r2SCAN predicts that P segregated to the Σ3(110) twist grain boundary of bcc Mo (solute coverage of one atom per 0.84 nm²) (remark: only its sign was checked against measurements) has a Rice-Wang ΔW_sep per solute, no solute migration to a better surface site after cleavage (< 0 embrittling) of -1.59 eV and a W_sep(segregated) − W_sep(clean), as-cleaved solute position of -0.30 J m-2. r2SCAN gives solute Cl at the Σ9 (111)/(1̄1̄5) asymmetric grain boundary ([11̄0] tilt axis) in fcc copper (solute coverage of one atom per 1.00 nm²) (remark: only its sign was checked against measurements) a ΔW_sep per solute atom (Rice-Wang), solute at the most stable site of either fracture surface, negative for embrittlement of -3.34 eV and a change in ideal work of separation per area, solute in its most stable free-surface site on either side of -0.54 J m-2.